DFT results

amorphous SiO2 with a surface OH density of 4.1 nm⁻², reaction (O)2SiH(NMe2)* + H2O → (O)2SiH(OH)* + HNMe2 (co-reactant's ligand exchange; following O-H* + SiH(NMe2)3 → O-SiH(NMe2)2* + HNMe2 and then O-H* + O-SiH(NMe2)2* → (O)2SiH(NMe2)* + HNMe2; the grafted Si is bonded to two O of the surface), A_cell = 1.45 nm²; transition-state theory on HSE06-D3(BJ)//r²SCAN+rVV10 (remark: r2SCAN+rVV10 missed its lab check on barriers; one patch of a glass that a learned potential made); log_10 k(300 °C) for barrier crossing by the adsorbed reactant (k in s⁻¹): 6.0; log_10 k(400 °C) for barrier crossing by the adsorbed reactant (k in s⁻¹): 6.8